First-principles data

Sn9Si7 [No. 6] | PET-MAD-S 1.6 (machine-learned potential) (remark: without LO-TO splitting) | highest zone-center phonon: 438 cm⁻¹
In6Se5S, freestanding sheet, uniaxially strained by -2% along a shortest lattice vector | DFT-PBEsol | computed smallest direct gap: 1.884 eV
Bi4SeTe5 [No. 8], under 4 GPa pressure | vdW-DF2 | density of states within about 0.2 eV of the Fermi level: 0.110 states/eV per atom
VAsBr [No. 65], under 4 GPa pressure | HSE03 | largest spin moment on one atom: 2.089 μB
TaVO5 [No. 10] | hybrid DFT (HSE06) | computed smallest direct gap: 2.579 eV
HfZrGeSnO8 [No. 82] | RPBE (remark: doubtful) | hole mass (harmonic mean over directions): 3.323 m_e
α-lithium aluminum oxide, -0.5% (0001) biaxial strain | HSE06@PBE | computed smallest direct gap: 8.518 eV
In3GaTe2Se2, sheet, +2% uniaxial strain in its plane, at right angles to a shortest lattice vector | DFT-PBEsol (remark: doubtful) | electron affinity: 4.39 eV